Computed values

Formula; Symmetry; Case; Theory; Calculated E_g [eV]
MgScZr₂; P4mm; (110) surface plane, 6.7 Å thick layer; HSE03; 0.00
ZrTiSi; I4/mmm; -; HSE12s; 0.00
MoCoNi₂; I4/mmm; (100) surface plane, 5.2 Å thick layer; r2SCAN meta-GGA; 0.00
PuMn2Si2; I4/mmm; -; GGA-PBEsol; 0.00
ScInZnSe3; P21/m; (010) surface, 3.9 Å film; HSEsol; 2.77
RuSeTe; P213; -; LAK; 0.83
TiSiC2; P-4m2; (100) surface, 4.8 Å film; HSE12s; 0.00
CaNi2In2; C2/m; (010) surface, 8.0 Å film; r²SCAN+rVV10; 0.00
AgCrTe₂; R-3m; (11-20) surface plane, 3.9 Å thick layer; DFT-LDA; 0.00
Mn₄Ga₄Al₃In; Imm2; -; PBEsol+DMFT; 0.00
BaAgCuSb2; P4/nmm; (100) surface, 7.1 Å film; optB88-vdW; 0.00
Ag₄Al₃; Fmmm; -; r2SCAN meta-GGA; 0.00